DFT results

DFT (PBEsol) gives Ga2AlN2As (P3m1) a formation enthalpy of -0.42 eV atom⁻¹.
r²SCAN+SOC gives the hexagonal RhAl₆Ge₂(10-10) surface (P-62m, no. 189) (film thickness 5.8 Å) a computed band gap E_g of 0.00 eV.
r2SCAN meta-GGA predicts that a neutral germanium monovacancy (V_{Ge}) (site 4 of 8) in orthorhombic Y₄FeGe₈ (Pmm2, no. 25) (26 atoms per supercell) has a largest displacement magnitude among host-lattice atoms of 0.113 Å.
r²SCAN+SOC predicts that WC-type NbN has an average DOS within approximately ±0.4 eV of the Fermi level of 0.120 states/eV per atom.
AM05 predicts that nickel at the iridium position (Ni_{Ir}) in cubic TiIrCuAl (F-43m, no. 216) (1/8 substitution) (remark: doubtful: it includes the strain energy of another functional's geometry) has a substitution energy of 0.68 eV.
HSE06 hybrid DFT gives Ce4N2Se3 (C2/c) a net spin moment of 0.44 μB per atom.
HSE06 hybrid DFT predicts that Mn substituting for Ge in In2Ge2O7 (Fd-3m) (1 in 8) has a substitution energy of 0.15 eV.
HSE06 hybrid DFT gives tetragonal Ta₈Rh (I4/mmm, no. 139) (remark: doubtful: it includes the strain energy of another functional's geometry) a formation enthalpy of -0.20 eV atom⁻¹.
DFT (PBEsol) gives a neutral copper monovacancy (V_{Cu}) in rhombohedral BaCu (R-3m, no. 166) (28 atoms per supercell) (remark: doubtful: the average over energy may be far from the value at the Fermi level itself, and can even change the other way) an average DOS within approximately ±0.4 eV of the Fermi level of 0.786 states/eV per atom.
DFT (PBEsol) gives triclinic ordered In₀.₅Ga₁.₅S₃ (P1, no. 1) (remark: doubtful: the cell and its end members may not have kept one structure) a mixing energy relative to Ga₂S₃ and In₂S₃ in the Cc structure of 2.874 meV atom⁻¹.
PET-OMat-S (machine-learned potential) gives lead at the tin position (Pb_{Sn}) (site 1 of 3) in tetragonal Ca₂IrPd₃Sn₄ (P-4m2, no. 115) (1/16 substitution) a substitution energy of 0.64 eV.
HSE06 hybrid DFT predicts that the tetragonal BaMgPF(101) surface (P4/nmm, no. 129) (film thickness 7.8 Å) has a ⟨d_NN⟩ of 2.559 Å, a separation of the film's two opposite outermost atomic planes of 6.870 Å and a shortest interatomic distance of 2.464 Å.
DD-r²SCANH gives a neutral S vacancy (site 1 of 6) in NaYP2S6 (P-1) (40-atom cell) a computed largest E_g near the Fermi energy of 3.785 eV and a computed energy gap between occupied and unoccupied states of 3.785 eV.
r2SCAN meta-GGA gives the (101) surface of LuPb2 (I4/mmm) (14.5 Å film) a surface energy of 0.60 J/m2.
r2SCAN meta-GGA gives Nb4O5 (P42/nmc) an average DOS within approximately ±0.4 eV of the Fermi level of 0.293 states/eV per atom.
rVV10 predicts that monoclinic ZrBrCl (P2₁/m, no. 11) (remark: without LO-TO splitting) has a top zone-centre optical mode of 313 cm-1.